Computed values

Formula, Symmetry, Case, Theory, Remark, Result
monoclinic HfZrO4 (hafnium zirconium oxide), "Pc, no. 7", "complex formed by Sr substituting for Hf and an O vacancy defect, chemically ordered alloy", r²SCAN, -, metastable transition level above valence band (+1/0) 0.08 eV; metastable transition level above valence band (-2/-3) 4.59 eV; metastable transition level above valence band (-3/-4) 4.51 eV
hafnon (HfSiO4), -, complex formed by F substituting for O and P substituting for Si, r²SCAN, some electrons of F_O–P_Si(-6) may be the host's own; F_O–P_Si(-6) may not be converged; the host may rearrange around F_O–P_Si(-6), metastable transition level above valence band (-5/-6) 5.27 eV